## amorphous Ga-Zn mixed oxide with a molar Ga-to-Zn ratio of 1:5, O atom (neighbours Ga at 1.81 Å (which has 4 O), Zn at 1.93 Å (3 O), Zn at 1.96 Å (4 O); 2.93 Å from the defect) at an O vacancy (charge +1; the missing O was bonded to 1 Ga and 3 Zn; nearest metals Ga at 1.7 Å, Zn at 2.0 Å, Zn at 2.6 Å, Zn at 2.8 Å and Ga at 3.2 Å)
HSE06 on r2SCAN geometries results
remark: not checked against measurements; a learned potential made the glass; this form is never the stable one in HSE06
A_iso(¹⁷O): -21.9 MHz
principal value of A(¹⁷O) with the smallest magnitude: -14.2 MHz
¹⁷O hyperfine coupling A_yy (intermediate-magnitude principal value): -14.3 MHz
principal ¹⁷O HFCC (largest in magnitude): -37.1 MHz